Calculated properties

According to DFT-HSE06, Ag2F6RbRh (R-3, no. 148) has a calculated energy band gap of 3.81 eV.

According to r²SCAN+rVV10, GeSiC (Imm2) (-3% uniaxial strain along [100]) has a calculated energy band gap of 0.00 eV.

According to TASK, As3BiS2Te4 (R3m, no. 160) (at the lattice parameters of BiSb3S2Te4) has a calculated energy band gap of 0.50 eV.

According to DD-RSH-CAM, Ga2MgSe3Te (P1, no. 1) has a calculated energy band gap of 2.92 eV.